First-principles data

At the PBEsol on r2SCAN+rVV10 geometries level, a vacuum-separated Hf0.5Zr0.5O2 (100) slab containing 8 cation planes and constructed from the tetragonal structure (space group P42/nmc) (cations ordered in alternating Hf and Zr planes, 3 H2O added to each face of the 37 Å² surface cell, Miller indices for a 3.6 × 3.6 × 5.2 Å cell) (remark: the same calculation in r2SCAN+rVV10 missed its lab check; it may have no barrier to the lower form; rough, as the bare film leaves this phase; only metastable) shows an average adsorption energy E_ads per H2O molecule, referenced to the clean slab (negative if favourable) of -1.167 eV.